Task: estimate the RPBE ΔSCF on r²SCAN+rVV10 geometries result for a C atom (in C5O5W; bonded to O and W, and to 2 Ru of the surface) of the adsorbed product of the step W(CO)6 → W(CO)5* + CO* on bare Ru(0001) (coverage 0.99 per nm²) (remark: its lab check passed, but had no case like this; the product may have lower forms).
Answer: C 1s binding energy (referenced to the Fermi level, calibrated to one measured line) 285.36 eV

Task: estimate the rev-vdW-DF2 result for the reaction IrCp(CO)2* → Ir(CO)2* + (Cp)* on Ir(111) precovered with 1.2 (Cp) per nm² (1.61 nm² cell).
Answer: Ir–C distance in the transition state, breaking bond 2.60 Å, magnitude of the imaginary vibrational wavenumber at the saddle point, slab kept rigid 136 cm^-1, Bader charge on the adsorbate in the transition state (net) -0.46 e and ZPE difference between transition state and initial state -0.07 eV

Task: estimate the DFT (PBEsol) result for the band of the C-C stretch of CH2 bonded to C and Si (mixed with the rock of CH3 bonded to C; C-C stretch of CH3 bonded to C; the lower in wavenumber of 2 such; one mode per cell) at the reacting site after the step N-H* + Si(nPr)Cl3 → N-Si(nPr)Cl2* + HCl on β-phase Si₃N₄ (0001) surface with areal densities of 6.0 NH₂/nm² and 6.0 NH/nm² (1.5 nm² cell) (remark: the product may have lower forms).
Answer: bond length averaged over the stretching bonds 1.525 Å

Q: What does HSE06 hybrid DFT give for Co on Al's site in alpha-Al2O3 [R-3c] (charge +1, spin 1/2, about C3 symmetry, nucleus: Co with 6 O at 1.86 to 1.90 Å, part of the defect and with the most spin) (remark: transition-metal guests' couplings missed their lab check; the orbital term is left out, and may be large)?
A: The ⁵⁹Co isotropic hyperfine parameter a is -105 MHz and the ⁵⁹Co dipolar hyperfine term A_dip (A∥ = A_iso + 2A_dip) is 144 MHz.

Q: What does r2SCAN meta-GGA give for an unsupported (112) film with a thickness of 0.68 nm, made of tetragonal niobium arsenide [I4₁md] (6 atomic layers, unlike faces with the top one Nb-terminated, with 3.2 O atoms/nm² adsorbed in an ordered layer on the top face) (remark: this method missed its lab check on elements' work functions; magnetic here, unlike the bulk, perhaps spuriously)?
A: The electron work function W, mean of the top and bottom sides is 4.63 eV.

Task: estimate the HSE06 on r²SCAN geometries result for an O atom (bonded to 3 In and 1 Zn; 3.97 Å from the defect) at an O vacancy holding one H (charge -1; as H on metal; the missing O was bonded to 3 In; nearest metals In at 1.7 Å, In at 1.9 Å, In at 2.2 Å, In at 3.3 Å and In at 3.7 Å) in amorphous In-Zn mixed oxide with a molar In-to-Zn ratio of 2:1 (remark: such values missed their lab check; a learned potential made the glass; it may ionize in a larger cell; metals trap two of the electrons, and in HSE06 such forms are almost never as stable as charge +1; the sign means little, as η is near 1).
Answer: ¹⁷O QCC (C_Q) 3.72 MHz

Task: estimate the LC-ωPBE-D3(BJ)/SMD//B3LYP-D4 result for HF-induced splitting of Si(GeH₃)(OH)₂-GeH₃ (SiGe model cluster) at its Si–Ge bond under aqueous conditions (2 further explicit waters, etchant at 1 mol/L, associative path) (remark: this method missed its lab check).
Answer: Gibbs free energy of the reactant complex relative to the separated reactants at 25 °C 21.2 kJ mol⁻¹, free energy of TS1 with respect to the isolated reactants at 25 °C (Si–F formation with 2 H transfers) 65.0 kJ mol⁻¹, Gibbs energy change from the separated reactants to the first intermediate (adduct) at 25 °C 58.2 kJ mol⁻¹, ΔG‡(TS2) with respect to the separated reactants for Si–Ge bond scission at 25 °C 86.8 kJ mol⁻¹, ΔG(IM2) relative to isolated reactants (bond cleaved, new group on central atom, T = 25 °C) 79.6 kJ mol⁻¹ and relative free energy of the product complex (PC) at 25 °C, with the sum of the isolated reactants set to zero -86.7 kJ mol⁻¹

Task: estimate the r2SCAN meta-GGA result for a pair made of a lithium substitutional on gallium and the lithium interstitial in wurtzite gallium nitride (charge -1, atom: Li with 4 N at 1.85 to 2.23 Å and 1 Li at 1.92 Å, part of the defect).
Answer: ground-state Bader charge of Li 0.82 e